First-principles data

At the PBE0-D3(BJ)/SMD//B3LYP-D4 with 12 explicit outer waters level, [Ru(H$_2$O)$_6$]³⁺ + CN⁻ ⇌ [Ru(CN)(H$_2$O)$_5$]²⁺ + H$_2$O in water (ligand, in any protonation state: cyanide) (remark: the same calculation in ωB97M-V/SMD missed its lab check; the method's mean absolute error on like measurements is 2.2 log units) shows a log10 of the binding constant at 25 °C of 25.5.

At the PBE0-D3(BJ)/SMD//B3LYP-D4 with 12 explicit outer waters level, the substitution of CH$_4$N$_2$O for H$_2$O in aqueous [Co(H$_2$O)$_6$]²⁺ to form [Co(CH$_4$N$_2$O)(H$_2$O)$_5$]²⁺ (ligand, in any protonation state: urea) (remark: the same calculation in ωB97M-V/SMD missed its lab check; the method's mean absolute error on like measurements is 2.2 log units; a structure keeps a stray imaginary mode) shows a log10 of the binding constant at 25 °C of 1.3.

At the ωB97M-V/SMD//B3LYP-D4 with no outer waters level, [Ru(H$_2$O)$_6$]³⁺ + CHN$_4$⁻ ⇌ [Ru(CH$_2$N$_4$)(OH)(H$_2$O)$_4$]²⁺ + H$_2$O in water (ligand, in any protonation state: tetrazolate) (remark: this method missed its lab check; the method's mean absolute error on like measurements is 8.1 log units) shows a log10 of the binding constant at 25 °C of 18.9 and a standard Gibbs energy of reaction at 25 °C of -107.9 kJ/mol.

According to DLPNO-CCSD(T)/CBS//B3LYP-D4 plus ωB97M-V/SMD solvation with no outer waters, the aqueous equilibrium [Cu(C3H4N2)(OH)] + C3H3N2⁻ ⇌ [Cu(C3H3N2)2]⁻ + H2O (ligand, in any protonation state: pyrazole) (remark: the same calculation in ωB97M-V/SMD missed its lab check; the method's mean absolute error on like measurements is 9.5 log units) has a log10 of the binding constant at 25 °C of 9.4.

According to DLPNO-CCSD(T)/CBS//B3LYP-D4 plus ωB97M-V/SMD solvation with no outer waters, the substitution of NH$_3$ for H$_2$O in aqueous [Pt(H$_2$O)$_4$]²⁺ to form [Pt(NH$_3$)(H$_2$O)$_3$]²⁺ (remark: the same calculation in ωB97M-V/SMD missed its lab check; the method's mean absolute error on like measurements is 9.5 log units) has a log10 of the binding constant at 25 °C of 17.5.

At the ωB97M-V/SMD//B3LYP-D4 with 12 explicit outer waters level, the aqueous equilibrium [Fe(H2O)6]²⁺ + C2H7NO ⇌ [Fe(C2H7NO)(H2O)4]²⁺ + 2 H2O (ligand, in any protonation state: ethanolamine) (remark: this method missed its lab check; the method's mean absolute error on like measurements is 1.8 log units) shows a log10 of the binding constant at 25 °C of 5.5 and a standard Gibbs energy of reaction at 25 °C of -31.2 kJ/mol.

At the ωB97M-V/SMD//B3LYP-D4 with no outer waters level, [Cu(H$_2$O)$_4$]⁺(aq) + C$_6$H$_{12}$NO$_4$⁻(aq) ⇌ [Cu(C$_6$H$_{12}$NO$_4$)(H$_2$O)](aq) + 3 H$_2$O (ligand, in any protonation state: bicinate) (remark: this method missed its lab check; the method's mean absolute error on like measurements is 8.1 log units) shows a log10 of the binding constant at 25 °C of 10.7 and a standard Gibbs energy of reaction at 25 °C of -61.2 kJ/mol.

According to PBE0-D3(BJ)/SMD//B3LYP-D4 with no outer waters, the formation of [Co(CN)(H$_2$O)$_5$]⁺ from [Co(H$_2$O)$_6$]²⁺ and CN⁻ with release of H$_2$O in aqueous solution (ligand, in any protonation state: cyanide) (remark: the same calculation in ωB97M-V/SMD missed its lab check; the method's mean absolute error on like measurements is 8.8 log units) has a log10 of the binding constant at 25 °C of 11.6.

According to ωB97M-V/C-PCM//B3LYP-D4 with no outer waters, the formation of [Mg(C$_2$H$_4$NO$_2$)(H$_2$O)$_4$]⁺ from [Mg(H$_2$O)$_6$]²⁺ and C$_2$H$_4$NO$_2$⁻ with release of 2 H$_2$O in aqueous solution (ligand, in any protonation state: glycinate) (remark: the same calculation in ωB97M-V/SMD missed its lab check) has a log10 of the binding constant at 25 °C of 12.9.

According to PBE0-D3(BJ)/SMD//B3LYP-D4 with no outer waters, the aqueous equilibrium [HfCl3(H2O)5]⁺ + Cl⁻ ⇌ [HfCl4(H2O)2] + 3 H2O (remark: the same calculation in ωB97M-V/SMD missed its lab check; the method's mean absolute error on like measurements is 8.8 log units) has a log10 of the binding constant at 25 °C of 14.7.

At the PBE0-D3(BJ)/SMD//B3LYP-D4 with 12 explicit outer waters level, [BiF$_2$(H$_2$O)$_5$]⁺ + F⁻ ⇌ [BiF$_3$(H$_2$O)$_4$] + H$_2$O in water (remark: the same calculation in ωB97M-V/SMD missed its lab check; the method's mean absolute error on like measurements is 2.2 log units) shows a log10 of the binding constant at 25 °C of 1.9.

At the PBE0-D3(BJ)/SMD//B3LYP-D4 with 12 explicit outer waters level, the formation of [Zn(H$_2$PO$_4$)(H$_2$O)$_5$]⁺ from [Zn(H$_2$O)$_6$]²⁺ and H$_2$PO$_4$⁻ with release of H$_2$O in aqueous solution (ligand, in any protonation state: phosphate) (remark: the same calculation in ωB97M-V/SMD missed its lab check; the method's mean absolute error on like measurements is 2.2 log units) shows a log10 of the binding constant at 25 °C of 1.6.

According to ωB97M-V/SMD//B3LYP-D4 with 12 explicit outer waters, the aqueous-phase equilibrium with reactants [Cu(H$_2$O)$_4$]⁺ + NH$_3$ and products [Cu(NH$_3$)(H$_2$O)$_2$]⁺ + 2 H$_2$O (remark: this method missed its lab check; the method's mean absolute error on like measurements is 1.8 log units) has a log10 of the binding constant at 25 °C of 5.5 and a standard Gibbs energy of reaction at 25 °C of -31.6 kJ/mol.

According to ωB97M-V/SMD//B3LYP-D4 with 12 explicit outer waters plus a DLPNO-CCSD(T) correction found without them, the substitution of NH$_3$ for H$_2$O in aqueous [Zn(NH$_3$)(H$_2$O)$_5$]²⁺ to form [Zn(NH$_3$)$_2$(H$_2$O)$_4$]²⁺ (remark: the same calculation in ωB97M-V/SMD missed its lab check; the method's mean absolute error on like measurements is 2.3 log units) has a log10 of the binding constant at 25 °C of 3.4.

At the ωB97M-V/SMD//B3LYP-D4 with 12 explicit outer waters level, aqueous complex formation ([Cu(H$_2$O)$_6$]^2+ + C$_2$H$_2$O$_2$S^2- = [Cu(C$_2$H$_2$O$_2$S)(H$_2$O)$_3$] + 3 H$_2$O) (ligand, in any protonation state: thioglycolate) (remark: this method missed its lab check; the method's mean absolute error on like measurements is 1.8 log units) shows a log10 of the binding constant at 25 °C of 14.3 and a standard Gibbs energy of reaction at 25 °C of -81.8 kJ/mol.

At the ωB97M-V/SMD//B3LYP-D4 with 12 explicit outer waters level, the formation of [Sc(HO$_2$)$_2$(H$_2$O)$_4$]⁺ from [Sc(HO$_2$)(H$_2$O)$_5$]²⁺ and HO$_2$⁻ with release of H$_2$O in aqueous solution (ligand, in any protonation state: peroxide) (remark: this method missed its lab check; the method's mean absolute error on like measurements is 1.8 log units) shows a log10 of the binding constant at 25 °C of 7.2 and a standard Gibbs energy of reaction at 25 °C of -41.1 kJ/mol.